Computed values

RPBE//rev-vdW-DF2 gives SiH3Br(ads) → SiH3(ads) + Br(ads) on the Mo(111) surface (remark: not checked against measurements) a ΔE of reaction with adsorbates at infinite separation of -2.06 eV.
rev-vdW-DF2 gives the bond-breaking step that turns adsorbed CH2CCCHCHC into adsorbed CHCCCHCHC plus hydrogen adatom on Al/Ir-terminated IrAl(110) (remark: not checked against measurements) a ΔE of reaction with adsorbates at infinite separation of 0.21 eV.
rev-vdW-DF2 gives *Al(CH3)2BrCl + *TiBr3 → *Ti(CH3)Br3 + *Al(CH3)BrCl on Al-terminated Al3Ti(110) (remark: this method puts whole depositions too far uphill; the program warned about an electronic state) a ΔE of reaction with adsorbates at infinite separation of -0.60 eV.
rev-vdW-DF2 gives the reaction Ru(cyclo[C(CH2CH2)CHCHCHCH])* → Ru* + cyclo[C(CH2CH2)CHCHCHCH]* on Ru(10-11) (remark: this method puts whole depositions too far uphill) a ΔE of reaction with adsorbates at infinite separation of -0.20 eV.
r2SCAN+rVV10//rev-vdW-DF2 gives the reaction C2H6* → 2 CH3* on Si-terminated ZrSi2(021) (axes c < a < b) (remark: not checked against measurements) a ΔE of reaction with adsorbates at infinite separation of -1.49 eV.
r2SCAN+rVV10//rev-vdW-DF2 gives the reaction CH3CH* + O* → CH3C* + OH* on Rh(211) (remark: not checked against measurements; the slab's lower magnetic state isn't used) a ΔE of reaction with adsorbates at infinite separation of -0.82 eV.
HSE06-D3(BJ)//r2SCAN+rVV10 gives the reaction Si-H* + GeH4 → Si-GeH3* + H2 on Si0.5Ge0.5(100)-(2×1):H (1 H per dimer atom) (1.22 nm² of surface per supercell) (remark: not checked against measurements; one random arrangement of the alloy; other bonds change too) an energy of the adsorbed products relative to the separated reactants of -0.46 eV, an overall reaction energy, separated reactants to separated products of -0.42 eV and an E_des of the gaseous product of 0.05 eV.
rev-vdW-DF2 predicts that the reaction Ir(hfac)(CO)2* → Ir(hfac)(CO)* + CO* on Ir(111) (hfac: hexafluoroacetylacetonate) (remark: this method puts whole depositions too far uphill) has a ΔE of reaction with adsorbates at infinite separation of -0.17 eV.
r2SCAN+rVV10//rev-vdW-DF2 gives dissociation of adsorbed CH3CH2CH into adsorbed CH3CH2C and an adsorbed H atom on Ni-terminated δ-Ni2Si(100) (axes b < a < c) (remark: not checked against measurements) a ΔE of reaction with adsorbates at infinite separation of 0.03 eV.
r2SCAN+rVV10//rev-vdW-DF2 gives the bond-breaking step that turns adsorbed HCO into adsorbed CO plus hydrogen adatom on Al/Ni-terminated NiAl(110) (remark: not checked against measurements) a ΔE of reaction with adsorbates at infinite separation of -0.63 eV.
rev-vdW-DF2 predicts that the reaction Ti(NH3)I* → Ti(NH2)I* + H* on N/Ti-terminated TiN(100) (remark: this method puts whole depositions too far uphill) has a ΔE of reaction with adsorbates at infinite separation of -0.74 eV.
optB88-vdW//rev-vdW-DF2 gives SiBrI* dissociation into SiBr* and I* on the Si-terminated C49-TiSi2(021) surface (a < c < b) (remark: not checked against measurements) a ΔE of reaction with adsorbates at infinite separation of -0.79 eV.
optB88-vdW//rev-vdW-DF2 gives the reaction CH3I* → CH3* + I* on W(110) (remark: not checked against measurements) a ΔE of reaction with adsorbates at infinite separation of -2.08 eV.
rev-vdW-DF2 gives Si(CH3)(OC(CH3)(CHC(CH3)(O)))* → SiOC(CH3)(CHC(CH3)(O))* + CH3* on Co(0001) (remark: not checked against measurements) a ΔE of reaction with adsorbates at infinite separation of 0.68 eV.
r2SCAN+rVV10//rev-vdW-DF2 gives the reaction TaH2(Cp)* → TaH(Cp)* + H* on Si-terminated TaSi2(10-12) (remark: this method puts whole depositions too far uphill; the surface itself rearranges) a ΔE of reaction with adsorbates at infinite separation of -0.25 eV.
HSE06-D3(BJ)//r2SCAN+rVV10 gives the reaction O-SiH2I* + H → O-SiHI* + H2 (hydrogen abstraction by a radical; following O-H* + SiH2I2 → O-SiH2I* + HI; the grafted Si is bonded to one O of the surface) on α-cristobalite SiO2(101) slab with 4.9 single Si–OH groups per square nanometer of surface (simulation box cross-sectional area: 1.63 nm2) (remark: not checked against measurements) an overall reaction energy ΔE (isolated reactants → isolated products) of -0.65 eV, a ΔE (separated reactants → adsorbed products, before desorption) of -0.76 eV and an E_des of the gas-phase product of 0.11 eV.
rev-vdW-DF2 gives the reaction Ru(acac)(CO)* → Ru(CO)* + acac* on Al-terminated RuAl(100) (acac: acetylacetonate) (remark: this method puts whole depositions too far uphill) a ΔE of reaction with adsorbates at infinite separation of 0.42 eV.
r2SCAN+rVV10 predicts that the reaction N-H* + MoO2Br2 → N-MoO2Br* + HBr on amorphous Si3N4, surface groups: 4.3 NH2/nm² + 4.3 NH/nm² (1.16 nm² of surface per supercell) (remark: not checked against measurements; its edge-sharing tetrahedra may be unusually reactive; one patch of a glass that a learned potential made; the slab has a lower form) has an overall reaction energy, separated reactants to separated products of -0.06 eV and an energy of the separated products relative to the separated reactants, with surface annealing of -0.19 eV.
rev-vdW-DF2 gives the reaction AlH(N(CH3)3)* → Al(N(CH3)3)* + H* on Al-terminated Al3Ta(110) (remark: this method puts whole depositions too far uphill) a ΔE of reaction with adsorbates at infinite separation of 0.46 eV.
rev-vdW-DF2 predicts that the reaction MoCl* + H* → Mo* + HCl* on Mo/N-terminated β-Mo2N(001) (remark: this method puts whole depositions too far uphill) has a ΔE of reaction with adsorbates at infinite separation of 2.43 eV.
optB88-vdW//rev-vdW-DF2 gives the elementary step Sc(C2H4)Br2* → ScBr2* + C2H4* on Al3Sc(111) with mixed Al/Sc termination (remark: this method puts whole depositions too far uphill) a ΔE of reaction with adsorbates at infinite separation of 0.07 eV.
rev-vdW-DF2//r2SCAN+rVV10 gives the reaction RuCpEt(CO)2 → C9H9O2Ru* + H* (by C-H scission; RuCpEt(CO)2 = dicarbonyl(cyclopentadienyl)(ethyl)ruthenium) on clean (111) surface of platinum (1.07 nm² of surface per supercell) (remark: not checked against measurements; its electronic state is in doubt) an energy of the adsorbed products relative to the separated reactants of -1.99 eV.
rev-vdW-DF2//r2SCAN+rVV10 predicts that the reaction [C5H9O2]* + MoCl5 → Cl* + [C5H9O2]MoCl4 at a full inhibitor layer of pivalic acid (bound by tBuCOOH + OH* → C5H9O2* + H2O; 3.6 per nm²), less one molecule per cell, on OH-terminated amorphous Al2O3 (7.2 OH nm⁻²) (1.11 nm² of surface per supercell) (remark: not checked against measurements; one patch of a glass that a learned potential made; the slab has a lower form) has an overall reaction energy, separated reactants to separated products of 0.03 eV.
r2SCAN+rVV10 predicts that the etch step (*Si)2SiF2 + H(g) → (*Si)SiHF2 + *Si• (H• breaking the Si-Si back bond; once the site has reacted with 1 F2) on Si(111), with one F on each top Si atom (1.15 nm² cell) (remark: not checked against measurements; an adsorbed atom starts beneath the surface) has an E(product) − E(separated reactants) of -1.56 eV.
rev-vdW-DF2 predicts that the reaction Mo((CH3)3CN)2* → Mo(CH3C(CH2)(CH3)N)((CH3)3CN)* + H* on Si-terminated hexagonal MoSi2(10-11) (remark: this method puts whole depositions too far uphill) has a ΔE of reaction with adsorbates at infinite separation of -0.34 eV.
HSE06-D3(BJ)//r2SCAN+rVV10 predicts that the reaction O-H* + Hf(NEtMe)4 → O-Hf(NEtMe)3* + HNEtMe (Hf(NEtMe)4 = tetrakis(ethylmethylamido)hafnium) at a full inhibitor layer of (dimethylamino)trimethylsilane (bound by SiMe3(NMe2) + H* → SiC3H9* + C2H7N; 2.5 per nm²), less one molecule per cell, on OH-terminated amorphous HfO2 (6.7 OH nm⁻²) (1.19 nm² of surface per supercell) (remark: not checked against measurements; one patch of a glass that a learned potential made) has an energy of the adsorbed products relative to the separated reactants of -1.74 eV and an overall reaction energy, separated reactants to separated products of -2.14 eV.